{"compound": "Pt2 Si1", "space_group": "I4/mmm", "system": "freestanding [001]-oriented nanowire, 0.77 nm in diameter,, wire stoichiometry Pt12Si6, 18 atoms in the 1D unit cell", "method": "RPBE on rescaled r2SCAN geometries", "remark": "run without spin, though it may be magnetic", "N(E_F) [states/(eV atom)]": 0.857}
{"compound": "Ni3Al", "space_group": "Pm-3m", "system": "randomly placed interstitial O atoms, 5.8 per 100 lattice sites, begun with parallel moments", "method": "LDA on PBEsol geometries", "remark": "any ferromagnetism of this host is weak, and may not be real", "N(E_F) [states/(eV atom)]": 1.1}
{"compound": "Nb1 P1", "space_group": "I4_1md", "system": "free-standing (100) slab, 0.67 nm thick,, 4 atomic layers thick, top surface covered by an ordered chlorine overlayer at 2.6 atoms nm⁻²", "method": "PBEsol + non-self-consistent spin-orbit coupling on rescaled r2SCAN geometries", "N(E_F) per atom of the conductor [states/(eV atom)]": 0.568}
{"compound": "Re", "space_group": "P6_3/mmc", "system": "free-standing (10-10) slab, 0.72 nm thick,, slab of 6 atomic layers cleaved to leave Re 0.80 Å above the underlying plane on each face", "method": "DFT-r2SCAN", "N(E_F) [states/(eV atom)]": 1.01}
{"compound": "TiSi2", "space_group": "Fddd", "system": "randomly placed Mo atoms on Ti sites, 6.2 per 100 lattice sites, or 19% of the Ti sites", "method": "r2SCAN on PBEsol geometries", "N(E_F) [states/(eV atom)]": 0.23}
{"compound": "a-Ti60Si15O25", "system": "amorphized by a melt-quench cycle", "method": "LDA on PBEsol geometries", "remark": "a learned potential made the glass", "DOS at the Fermi level [states/(eV atom)]": 0.73}
{"compound": "Mo", "space_group": "Im-3m", "system": "random substitution of molybdenum by indium, 3.0 defects per 100 lattice sites", "method": "r2SCAN on PBEsol geometries", "N(E_F) [states/(eV atom)]": 0.53}
{"compound": "N1 Zr1", "space_group": "Fm-3m", "system": "random substitution of zirconium by molybdenum, defect-to-lattice-site ratio 2.9:100, corresponding to 6% of the zirconium positions", "method": "LDA on PBEsol geometries", "N(E_F) [states/(eV atom)]": 0.32}
{"compound": "NbAs", "space_group": "I41md", "system": "free-standing 0.68 nm thick (112) film, 6 atomic layers, unlike faces with the top one Nb-terminated, with 3.2 O atoms/nm² adsorbed in an ordered layer on the top face", "method": "PBEsol + non-self-consistent spin-orbit coupling on rescaled r2SCAN geometries", "remark": "functionals differ widely on its moments", "N(E_F) per atom of the conductor [states/(eV atom)]": 0.744}
{"compound": "Ni2 Si1", "space_group": "Pnma", "system": "freestanding [100]-oriented nanowire, 0.47 nm in diameter,, wire stoichiometry Ni5Si3, 8 atoms in the 1D unit cell", "method": "DFT-r2SCAN", "remark": "magnetic here, unlike the bulk, perhaps spuriously; functionals differ widely on its moments", "N(E_F) [states/(eV atom)]": 0.465}
{"compound": "Cu", "space_group": "Fm-3m", "system": "random substitution of copper by silver, 12.0 defects per 100 lattice sites", "method": "LDA on PBEsol geometries", "N(E_F) [states/(eV atom)]": 0.30}
{"compound": "Al2 Cu1", "space_group": "I4/mcm", "system": "free-standing (110) slab, 4.8 nm thick,, 45 atomic planes thick, aluminum outermost on each side, initially 1.35 Å from the aluminum plane beneath", "method": "DFT-r2SCAN", "N(E_F) [states/(eV atom)]": 0.330}